formula; symmetry; system; method; remark; result
low quartz (silica); -; boron substitutional on silicon complexed with a boron substitutional on silicon, charge -1, spin 1/2, about C1 symmetry, nucleus: O with 2 B at 1.59 to 1.61 Å, with the most spin; r2SCAN on HSE06 geometries; in a test radical the isotropic part was over 25% off the all-electron value; "isotropic ¹⁷O HFCC -113 MHz; uniaxial hyperfine constant b of the oxygen-17 nucleus (A∥ = a + 2b) -129 MHz"
hydroxylated α-Al2O3(0001), with 15.3 bridging OH per nm²; -; "band of the O-C stretch of CH3 bonded to O (mixed with the bend of OH bonded to two Al and Hf; one mode per cell) at the reacting site after the step O-H* + Hf(MeCp)2Me(OMe) → O-Hf(MeCp)2(OMe)* + CH4, 1.4 nm² cell"; rev-vdW-DF2; the product may have lower forms; average length of the bonds undergoing the stretching vibration 1.402 Å
amorphous In-Ga oxide (In:Ga = 1:1); -; "O atom (bonded to 4 In; 3.03 Å from the defect) at an O vacancy (charge 0; the missing O was bonded to 3 In and 1 Ga; nearest metals Ga at 1.8 Å, In at 1.8 Å, In at 2.2 Å, In at 2.5 Å and Ga at 3.3 Å)"; r2SCAN; "not checked against measurements; a learned potential made the glass; with the core hole its sign may differ"; "initial-state contribution to the O 1s binding energy shift from the average over O atoms in the defect-free film 0.36 eV; initial-state O 1s core-level binding energy shift relative to the same atom in the defect-free structure 0.19 eV"
rutile TiO2 with 4 interstitial H and 1 Ti vacancy in 16 formula units; -; lowest arrangement found, stress-free, space group C2/m, the ideal rutile cell's axes a ≤ b; r2SCAN+rVV10; not checked against measurements; "cell length a 4.614 Å; length of lattice vector b 4.614 Å; lattice parameter c 2.943 Å; cell volume per formula unit 31.33 Å3; max. cell-angle deviation from 90° 0.5 degrees"
gaseous GaH(AsH3)⁻; -; doublet, anion of: (arsine)hydridogallium; ωB97X-D3(BJ); -; "Hirshfeld partial charge on gallium -0.58 e; Hirshfeld charge of the monatomic H ligand on the Ga center -0.26 e; Hirshfeld charge on the arsine ligand -0.17 e; Hirshfeld spin population on the Ga atom 0.71; net Hirshfeld spin population at the lone H ligand of the central Ga 0.03; Hirshfeld spin population on the arsine ligand 0.27"
cubic Pd3Pb; Pm-3m; r2SCAN structure; r2SCAN + Boltzmann transport with a constant mean free path; not checked against measurements; "orbital MR (B ⊥ I, Bλ = 100 T nm, three-axis average) 3.4 %; orbital MR (B ⊥ I, Bλ = 1000 T nm, three-axis average) 120 %; orbital LMR at B × MFP = 100 T nm (mean of three axes) 1.4 %; orbital LMR at B × MFP = 1000 T nm (mean of three axes) 13 %"
bare Mo(110); -; "reaction [C4H9S]* + Mo(NMe2)4 → NMe2* + [C4H9S]Mo(NMe2)3 (Mo(NMe2)4 = tetrakis(dimethylamido)molybdenum) at a full inhibitor layer of butanethiol (bound by BuSH → C4H9S* + ½ H2; 5.9 per nm²), 1.54 nm² cell, gas at 10 Pa"; transition-state theory on r2SCAN+rVV10; "not checked against measurements; an inhibitor lifts off the surface, over an unknown barrier; from a constrained structure, not a true saddle; with estimated vibrations"; "base-10 logarithm of the Arrhenius A factor for reaction from the adsorbed precursor state in s⁻¹ at 250 °C 9.4; log10 of the surface reaction rate constant relative to the adsorbed state, k in s⁻¹, T = 250 °C -57.3"
an adlayer of OH on Si-terminated C54-TiSi2(111); -; 1.36 nm² cell; rev-vdW-DF2; "not checked against measurements; the surface itself rearranges; at best metastable in rev-vdW-DF2; lies above a mixture of thinner and denser layers in rev-vdW-DF2; may be far too high, as forms that rebuild the surface were set aside"; adsorbate formation energy averaged over the layer, 16.1 nm⁻², with chemical potentials set by H2O(g) and H2(g) -0.95 eV
amorphous HfO2 with 6.7×10¹⁴ OH/cm²; -; reaction O-H* + BCl3 → O-BCl2* + HCl, 1.19 nm² cell, gas at 10 Pa; transition-state theory on HSE06-D3(BJ)//r2SCAN+rVV10; "r2SCAN+rVV10 missed its lab check on sticking probabilities; includes a surface proton's move; one patch of a glass that a learned potential made; the adsorbed product is no minimum; the products lie above the transition state; the saddle covers only an earlier part of the step; with estimated vibrations"; "log10 of the net rate per site in s⁻¹ at 150 °C, ignoring competing reactions 2.3; log10 of the net rate per site in s⁻¹ at 250 °C, ignoring competing reactions 4.2; log10 of the net rate per site in s⁻¹ at 350 °C, ignoring competing reactions 4.3; log10 of the net rate per site in s⁻¹ at 450 °C, ignoring competing reactions 4.3"
interstitial hydrogen in amorphous indium gallium zinc oxide (In:Ga:Zn = 2:2:1); -; 32 sampled sites that can trap electrons, Fermi level at the conduction band minimum; HSE06; a learned potential made the glass; percentage of sites whose stable charge state is +1 100 %
amorphous InGaZnO4; -; "Ga atom (bonded to 4 O; 3.99 Å from the defect) (the lower in shift of 2 such) at an O vacancy (charge 0; the missing O was bonded to 1 In, 1 Ga and 2 Zn; nearest metals Ga at 1.8 Å, In at 2.3 Å, Zn at 2.5 Å, Zn at 2.5 Å and Zn at 3.2 Å)"; r2SCAN; "not checked against measurements; a learned potential made the glass; with the core hole its sign may differ"; "initial-state contribution to the Ga 1s binding energy shift from the average over Ga atoms in the defect-free film -0.34 eV; initial-state Ga 1s core-level binding energy shift relative to the same atom in the defect-free structure 0.14 eV"
wet-etch step in which aqueous OH⁻ breaks the Ga-Sb bond of the GaSb cluster model GaCl2(H2O)-SbH2; -; 3 further explicit waters, etchant at 1 mol/L, hydrolysis; r2SCAN-D4/SMD//B3LYP-D4; "this method missed its lab check; includes the metal's uptake of water; the metal may hold too few waters"; "ΔG of the reactant complex vs. separated reactants (25 °C) -61.6 kJ mol⁻¹; Gibbs energy of activation Δ‡G with respect to the separate reactants (Ga-O forms as Ga-Sb breaks, transfer of 2 H, T = 25 °C) 93.6 kJ mol⁻¹; Gibbs free energy of the product complex relative to the separated reactants at 25 °C -49.3 kJ mol⁻¹"
a-InGaZnO (In:Ga:Zn = 3:1:2); -; "Ga atom (bonded to 5 O; 3.80 Å from the defect) at an O vacancy (charge 0; the missing O was bonded to 1 In, 1 Ga and 2 Zn; nearest metals In at 1.4 Å, Zn at 1.8 Å, Zn at 2.6 Å, Ga at 3.0 Å and Ga at 3.6 Å)"; r2SCAN; "not checked against measurements; a learned potential made the glass; with the core hole its sign may differ"; "initial-state contribution to the Ga 1s binding energy shift from the average over Ga atoms in the defect-free film -0.05 eV; initial-state Ga 1s core-level binding energy shift relative to the same atom in the defect-free structure -0.24 eV"
the reaction CH3CH2I* → CH2CH2I* + H* on Cu(111); -; -; r2SCAN+rVV10//rev-vdW-DF2; "the same calculation in rev-vdW-DF2 missed its lab check; a reactant or product has no intact minimum"; "energy barrier for the surface reaction from the adsorbed initial state 1.81 eV; ETS − E(gas-phase reactant) 0.93 eV"
orthorhombic ZrNbP; Pnma; r2SCAN structure, axes b < a < c; PBEsol + Boltzmann transport with a constant mean free path; the same calculation in r2SCAN missed its lab check; "1/(e·abs(mean RH)) at 295 K 1.52 ×10²² cm⁻³; μ_Hall/ℓ (T = 295 K, MFP ℓ in nm) 2.26 cm²/Vs"
α-molybdenum disilicide; I4/mmm; copper substitutional on molybdenum; PBEsol; not checked against measurements; "V_rel 0.4 Å3; biaxial strain coefficient of the formation energy, (001) plane, tensile strain positive -48 meV/%; dE_f/dε (uniaxial stress ∥ [100], tensile ε > 0) -18 meV/%"
diamond-cubic germanium; -; interstitial sodium atom, with the pure elements as reservoirs; rev-vdW-DF2 with HSE06 band edges; "an unsure finite-size correction; a lower state may be missing; not checked against measurements"; "energy of defect formation with the Fermi level at the gap centre 1.18 eV; defect charge state q (EF at midgap) 1 e"
*CH3C(CH2)C(C)CH2 + *O → *CH2C(C)C(CH2)CH2 + *OH on Ru(10-15); -; -; rev-vdW-DF2; not checked against measurements; reaction energy E_rxn, non-interacting separate adsorbates 0.34 eV
gas-phase dissociative ionization e⁻ + ZnMe(CH2Ph) → Zn(CH2Ph)⁺ + CH3 + 2 e⁻; -; -; ωB97M-V//ωB97X-D3(BJ); not checked against measurements; thermochemical threshold at 0 K 9.90 eV
aqueous cleavage of the Al-O bond of Al(OH)2(H2O)-OSi(OH)3 (a cluster model of a silicate of Al) by NH2OH (by its O); -; 3 further explicit waters, etchant at 1 mol/L, a path on which the metal first binds the new group; ωB97M-V/SMD//B3LYP-D4; "this method missed its lab check; includes the metal's uptake of water; the metal may hold too few waters; forms with a further bridge, which can be much lower, were left out"; electronic energy change from the isolated reactants to the product complex -75.5 kJ mol⁻¹
missing O atom with F added, near the boundary of amorphous SiO2 on amorphous InGaZnO4; -; 0.7 Å into the amorphous InGaZnO4 from interface 2; HISS; "one site in one model; a lower structure may be missing; not checked against measurements"; "passivation reaction energy referenced to F2 molecules, with the Fermi level at mid-gap of amorphous InGaZnO4 (negative = exothermic) -3.05 eV; ΔE of the reaction defect + HF → passivated defect + 1/2 H2 at EF = midgap of amorphous InGaZnO4 (ΔE < 0 exothermic) -0.01 eV"
gaseous SeH(iPr); -; name: hydrido(isopropyl)selenium; B2GP-PLYP-D3(BJ)//ωB97X-D3(BJ); -; VIE 8.66 eV
tetragonal Pt5SnP; P4/mmm; r2SCAN structure; PBEsol + Boltzmann transport with a constant mean free path; "the same calculation in r2SCAN missed its lab check; the lattice has imaginary phonons at 295 K in one or more functionals"; "1/(e·abs(mean RH)) at 295 K 2.33 ×10²² cm⁻³; μ_Hall/ℓ (T = 295 K, MFP ℓ in nm) 1.53 cm²/Vs"
amorphous In-Ga mixed oxide with a molar In-to-Ga ratio of 2:1; -; "O atom (bonded to 3 In and 1 Ga; 3.03 Å from the defect) at interstitial H (charge +1; as a hydroxyl; nearest metals Ga at 2.5 Å, Ga at 2.6 Å, Ga at 2.6 Å, In at 2.8 Å and In at 2.9 Å)"; HSE06 on r2SCAN geometries; "such values missed their lab check; a learned potential made the glass"; electric quadrupole coupling constant C_Q of the O-17 nucleus -2.98 MHz
gas-phase reaction SeH(OEt) → SeH + OEt; -; -; a collision-limit estimate on r2SCAN-D4//PBE0-D3(BJ); not checked against measurements; "log₁₀ of the upper-bound high-pressure-limit rate coefficient in s⁻¹ at 200 °C -3.6; log₁₀ of the upper-bound high-pressure-limit rate coefficient in s⁻¹ at 300 °C 0.2; log₁₀ of the upper-bound high-pressure-limit rate coefficient in s⁻¹ at 400 °C 2.8"
polar orthorhombic (Pca21) HfO2 with Ta on 12.5% of the cation sites and N on 6.25% of the anion sites; -; stress-free, one quasi-random Hf28Ta4O60N4 cell, uniform polarization reversal with the polar and spacer layers swapping roles; r2SCAN+rVV10; "this method missed its lab check; real films switch at far lower fields"; "intrinsic Ec from the steepest slope of the path (forward) 14.9 MV/cm; backward intrinsic coercive field (maximum-slope estimate from the switching path) 11.6 MV/cm"
Ca-doped polar orthorhombic Hf0.5Zr0.5O2 (Pca2₁) with Ca on 3.12% of cation sites and charge-compensating vacancies on 1.56% of O sites; -; (111) film at -3% biaxial strain, one quasi-random Zr16Hf15CaO63 cell; PBEsol; not checked against measurements; "one third of the trace of the static dielectric tensor at fixed strain 24.2; low-frequency dielectric constant along the growth direction at constant strain 26.3; orientationally averaged ε∞ 5.27; static dielectric constant along the long a axis at fixed strain 19.9; εb at fixed strain (static) 24.4; static relative permittivity εr along the polar c-axis at constant strain 28.1"
reaction Rh(cod)* → Rh* + cod* on Rh(111); -; cod: 1,5-cyclooctadiene; RPBE//rev-vdW-DF2; this method puts whole depositions too far uphill; reaction energy E_rxn, non-interacting separate adsorbates 1.67 eV
aqueous conversion of [Y(NH3)(OH)(H2O)6]²⁺ (dodecahedral, singlet) to [Y(NH3)(OH)(H2O)4]²⁺ (octahedral, singlet); -; balanced by liquid water; PBE0-D3(BJ)/SMD//B3LYP-D4 with no outer waters; not checked against measurements; standard Gibbs free energy change at 25 °C -3.3 kJ mol⁻¹
perovskite (CaTiO3)_8 cell with 1 O missing and Al occupying 2 of the Ti positions; -; lowest arrangement found, stress-free, space group P1, pseudocubic axes a ≤ b ≤ c, single domain at 0 K and fixed strain; PBEsol; "the same calculation in r2SCAN+rVV10 missed its lab check; seems to include a switch that may be irreversible; the cell is polar, so this may be a frozen ferroelectric's response; r2SCAN+rVV10 overestimates undoped CaTiO3's permittivity"; "relative permittivity εr in the c direction from the D–E chord between ±1 MV/cm 162; induced polarization at 1 MV/cm in the stiffer direction along the c axis 9.92 μC/cm²; energy storage density at 1 MV/cm in the stiffer direction along the c axis 4.10 J/cm³; field-induced polarisation along c at 1 MV/cm, softer sense 18.62 μC/cm²; U_stored (E = 1 MV/cm, E ∥ c, softer polarity) 5.82 J/cm³"
gas-phase dissociative ionization e⁻ + Zr(OtBu)3 → Zr(OtBu)2 + OtBu⁺ (rearranged) + 2 e⁻; -; -; ωB97M-V//ωB97X-D3(BJ); "not checked against measurements; spin-contaminated"; thermochemical threshold at 0 K 11.06 eV
gas-phase reaction Co(MeCp)(C4H6) → Co(MeCp) + butadiene; -; C4H6: butadiene; ωB97M-V//PBE0-D3(BJ); "not checked against measurements; unsure, as CCSD(T) disagrees"; "enthalpy of bond dissociation at 298 K 227.6 kJ mol⁻¹; Gibbs free energy of reaction at 298 K and 1 bar 165 kJ mol⁻¹; Gibbs free energy of reaction at 500 K and 1 bar 121 kJ mol⁻¹; Gibbs free energy of reaction at 700 K and 1 bar 78 kJ mol⁻¹"